First-principles data

transition-state theory on r²SCAN+rVV10 run on OH-terminated amorphous SiO2 (4.1 OH nm⁻²), reaction O-H* + Ru(EtCp)2 → O-Ru(EtCp)* + EtCpH (Ru(EtCp)2 = bis(ethylcyclopentadienyl)ruthenium) at a full inhibitor layer of benzotriazole (bound by benzotriazole + OH* → C6H4N3* + H2O; 2.1 per nm²), less one molecule per cell,, 1.45 nm² cell, gas at 10 Pa (remark: not checked against measurements; one patch of a glass that a learned potential made; the reference layer relaxed to a lower form; the slab has a lower form; with estimated vibrations) finished: log10(k_des/s⁻¹) of the gaseous product at 250 °C = 4.9, log10 of the reaction probability per surface collision at 250 °C = -14.6
r²SCAN+rVV10 run on bare TiN(100), reaction [C6H6N]* + GaCl3 → Cl* + [C6H6N]GaCl2 at a full inhibitor layer of aniline (bound by aniline → C6H6N* + ½ H2; 4.5 per nm²), 1.78 nm² cell (remark: an unconfirmed saddle) finished: net Bader charge of the reacting Ti atom at the TS = 1.91 e, net Bader charge of the reacting N atom at the TS = -1.28 e, net Bader charge of the reacting Ga atom at the TS = 1.58 e, net Bader charge of the reacting Cl atom at the TS = -0.64 e
rev-vdW-DF2//r²SCAN+rVV10 run on hydroxylated h-La2O3(0001) with 10.0 OH nm⁻², reaction O-H* + HfCp(NMe2)3 → O-Hf(C5H5)(NMe2)2* + HNMe2 (HfCp(NMe2)3 = (cyclopentadienyl)tris(dimethylamido)hafnium), 1.20 nm² cell (remark: not checked against measurements; the slab has a lower form; the surface has many forms, and lower ones may exist) finished: energy change of reaction from isolated reactants to adsorbed products = -1.52 eV, reaction energy to the fully separated products, referenced to the separated reactants = -1.53 eV, ΔE_des (gaseous product) = -0.01 eV
rev-vdW-DF2//r²SCAN+rVV10 run on aminated m-HfO2(001) (3.8 μ-NH2 and 3.8 μ-OH per nm²), reaction MoCl5 → MoCl4* + Cl*, 1.06 nm² cell (remark: r2SCAN+rVV10 missed its lab check on barriers; a higher saddle may lie on the way; an unconfirmed saddle; the saddle may be that of another motion; the slab has a lower form) finished: TS energy relative to separated reactants = -1.44 eV
transition-state theory on optB88-vdW//r²SCAN+rVV10 run on hydroxylated monoclinic ZrO2(-111), with 4.5 bridging OH per nm², (2,4-dimethylpentadienyl)(ethylcyclopentadienyl)ruthenium adsorbed, 1.33 nm² cell, gas at 10 Pa (remark: not checked against measurements) finished: log10 θ_mol,eq (fractional, non-reactive) at 250 °C = -4.3
transition-state theory on optB88-vdW//r²SCAN+rVV10 run on bare Cu(111) slab, (cyclopentadienyl)tris(dimethylamido)hafnium adsorbed on a full inhibitor layer of butanoic acid (bound by nPrCOOH → C4H7O2* + ½ H2; 6.1 per nm²), less one molecule per cell,, 1.48 nm² cell (remark: not checked against measurements; with estimated vibrations) finished: log10 of the rate coefficient for molecular desorption in s⁻¹ at 150 °C = 10.5, log10 of the rate coefficient for molecular desorption in s⁻¹ at 250 °C = 12.2
transition-state theory on optB88-vdW//r²SCAN+rVV10 run on bare Co(0001) slab, bis(ethylcyclopentadienyl)ruthenium adsorbed on a full inhibitor layer of butylphosphonic acid (bound by BuPO3H2 → PC4H10O3* + ½ H2; 5.4 per nm²), less one molecule per cell,, 1.47 nm² cell, gas at 10 Pa (remark: not checked against measurements; with estimated vibrations) finished: log10 θ_mol,eq (fractional, non-reactive) at 250 °C = -5.8
transition-state theory on r²SCAN+rVV10 run on bare Ru(0001) slab, tricarbonyl(trimethylenemethane)ruthenium adsorbed on a full inhibitor layer of phenol (bound by phenol → C6H5O* + ½ H2; 2.5 per nm²), 1.57 nm² cell, gas at 10 Pa (remark: not checked against measurements; with estimated vibrations) finished: log10 θ_mol,eq (fractional, non-reactive) at 250 °C = -8.4
r²SCAN+rVV10 run on hydroxylated (0001) face of hexagonal wurtzite ZnO with OH in bridging positions at 5.6 groups per nm², reaction HfCl4 → HfCl3* + Cl* at a full inhibitor layer of aniline (bound by aniline + OH* → C6H6N* + H2O; 4.9 per nm²), less one molecule per cell,, 1.44 nm² cell (remark: not checked against measurements; from a constrained structure, not a true saddle; the polar slab has an unscreened field; the top may be a constrained point on the way into the layer) finished: TS energy relative to separated reactants = 0.41 eV
optB88-vdW//r²SCAN+rVV10 run on bare Mo(110) slab, reaction [O]* + MoOF4 → F* + [O]MoOF3* at a full inhibitor layer of acetic acid (bound by AcOH → C2H3O* + O* + ½ H2; 3.9 per nm²), 1.54 nm² cell (remark: not checked against measurements; what leaves is a radical) finished: reaction energy to the fully separated products, referenced to the separated reactants = 3.80 eV
transition-state theory on r²SCAN+rVV10 run on AlN(0001), with NH2 on three in four of the top Al atoms and NH3 on the rest, carrying the product of RuCpEt(CO)2 → Ru(C5H5)Et(CO)* + CO, reaction Ru(C5H5)Et(CO)* + H2 → RuH(C5H5)(CO)* + C2H6, 1.00 nm² cell, gas at 10 Pa (remark: not checked against measurements; a higher saddle may lie on the way; the polar slab has an unscreened field; the precursor's own reaction is doubtful) finished: log₁₀ of the Arrhenius prefactor for the surface reaction starting from the adsorbed state, in s⁻¹, at 250 °C = 10.3
transition-state theory on ωB97M-V//r²SCAN+rVV10 run on β-Si3N4(0001) with 6.0 OH and 6.0 NH per nm², carrying the product of O-H* + Ru(EtCp)(NC4H4) → O-Ru(EtCp)* + pyrrole, reaction Ru(EtCp)* + H2 → RuH(EtCp)* + H* (with that H on an atom that held the fragment), 1.50 nm² cell, gas at 10 Pa (remark: not checked against measurements; the product can fall back, so it assumes a further step that takes 1 s; the slab has a lower form) finished: log10(r_net / s⁻¹) per site at 150 °C, competing reactions neglected = -10.0, log10(r_net / s⁻¹) per site at 250 °C, competing reactions neglected = -10.2, log10(r_net / s⁻¹) per site at 350 °C, competing reactions neglected = -10.4, log10(r_net / s⁻¹) per site at 450 °C, competing reactions neglected = -10.5